Computed values

- substitutional Cu on the W site in amorphous W50Si20N30, mean over sites: RPBE on r²SCAN geometries (remark: not checked against measurements; a learned potential made the glass; some hops differ from the host atom's; only 2 sites gave a value; sites were chosen for an easy hop of the host's atom) vacancy binding energy, Eb, with a neighbouring W vacancy (positive if attractive) 0.08 eV
- substitutional Au on the W site in amorphous Ni55W45, mean over sites: PBEsol on r²SCAN geometries (remark: not checked against measurements; a learned potential made the glass; only 1 site gave a value; sites were chosen for an easy hop of the host's atom) vacancy binding energy, Eb, with a neighbouring W vacancy (positive if attractive) 0.26 eV, Em into a neighbouring V_W 0.37 eV
- substitutional Bi on the W site in amorphous Ta40W35Si25, mean over sites: RPBE on r²SCAN geometries (remark: not checked against measurements; a learned potential made the glass; some hops differ from the host atom's; only 1 site gave a value; sites were chosen for an easy hop of the host's atom) vacancy binding energy, Eb, with a neighbouring W vacancy (positive if attractive) 0.34 eV, Ea(vacancy hop) − Ea(W self-hop), from barrier difference minus vacancy binding -2.76 eV
- substitutional Si on the W site in amorphous W39Si23N38, mean over sites: DFT (r2SCAN) (remark: not checked against measurements; a learned potential made the glass; only 2 sites gave a value; sites were chosen for an easy hop of the host's atom) vacancy binding energy, Eb, with a neighbouring W vacancy (positive if attractive) 0.13 eV, Ea(vacancy hop) − Ea(W self-hop), from barrier difference minus vacancy binding -0.67 eV
- K on W's site in amorphous W2C, mean over sites: DFT (r2SCAN) (remark: not checked against measurements; a learned potential made the glass; some hops differ from the host atom's; only 1 site gave a value; sites were chosen for an easy hop of the host's atom) vacancy binding energy, Eb, with a neighbouring W vacancy (positive if attractive) 0.98 eV
- substitutional Be on the W site in amorphous W4N, mean over sites: RPBE on r²SCAN geometries (remark: not checked against measurements; a learned potential made the glass; sites were chosen for an easy hop of the host's atom) vacancy binding energy, Eb, with a neighbouring W vacancy (positive if attractive) -0.18 eV, Em into a neighbouring V_W 0.46 eV, Ea(vacancy hop) − Ea(W self-hop), from barrier difference minus vacancy binding -0.10 eV